Calculated properties

crystal & symmetry & system & observed & method & remark & calculated band gap [eV] \\
\hline
C$_{7}$H$_{10}$O$_{5}$ & #1 & - & - & r2SCAN+rVV10 & - & 5.30 \\
SnS$_{2}$ & #14 & -3% (100) biaxial strain & unstrained SnS2 (hexagonal, P-3m1): band gap 2.22 eV (300 K) & SCAN & - & 2.35 \\
RuCoNi$_{2}$Si$_{8}$ & #166 & -2% axial strain in the [1$\bar{1}$00] direction & - & HSE06 & - & 0.00 \\
CsNpAgS$_{3}$ & #63 & +1.2% (001) biaxial strain & - & r²SCAN & - & 0.90 \\
C6H6O7 & P212121 & at 0.5 GPa & - & GW (G₀W₀@r2SCAN) & - & 8.03 \\
SnGe$_{3}$Si$_{6}$ & #44 & +0.75% shear, axes [001] and [010] & - & HSE06 & - & 0.71 \\
RuOCl$_{2}$ & #71 & at a pressure of 2 GPa & - & vdW-DF-cx & - & 0.00 \\
SrLaZn$_{2}$Si$_{2}$ & #164 & +0.75% (0001) biaxial strain & - & sX-LDA & - & 0.00 \\
CuSnGeO5 & C2/c & - & - & HSE06 & - & 3.42 \\
IrPb2 & Fm-3m & - & - & LAK & - & 0.00 \\
RuPd$_{3}$Ir$_{2}$Si$_{3}$ & #38 & lattice parameters set to RuPd$_{3}$Ni$_{2}$Si$_{3}$ values & - & PBEsol+SOC & - & 0.00 \\
RhSb$_{2}$ & #14 & -2.4% axial strain in the [100] direction & - & PBEsol+DMFT & - & 0.00 \\
Zr4Ir4Si3Ge & Pm & -1.5% uniaxial strain along [100] & - & HSE06 & - & 0.00 \\
Hf4Pt3Au & Pm & - & - & HSE06 & - & 0.00 \\
Mg3S2Se & Cc & - & - & r²SCAN & - & 3.75 \\
orthorhombic Cd₃SSeTe & Imm2 & - & - & r²SCAN & - & 0.00 \\
LiYI4 & P2/m & - & - & r2SCAN+D3(BJ) & - & 2.49 \\
YMnFeGe$_{2}$ & #119 & +1.5% (001) biaxial strain, out-of-plane dimension fixed & - & HSE06 & - & 0.00 \\
Cd$_{6}$S$_{2}$Se$_{3}$Te & #6 & +0.8% axial strain in the [001] direction & - & HSE06@PBE & - & 1.05 \\
VCo7 & P-6m2 & - & - & WC & doubtful & 0.00 \\
fcc Ar & Fm-3m & - & band gap 14.2 eV (fcc) & DSH & - & 14.73 \\
NaAgCdSeS & P3m1 & +3% uniaxial strain along [1-100], other dimensions held & - & r²SCAN & doubtful: the gap is so narrow that the bands may be crossed or inverted & 0.09 \\
In$_{3}$Ga$_{3}$PSb$_{5}$ & #6 & - & - & PBEsol0 & - & 1.07 \\
C₁₂H₁₂Br₂Cl₂AuN₂ & P-1 & +1.2% uniaxial strain along [100] & - & BEEF-vdW & - & 0.00 \\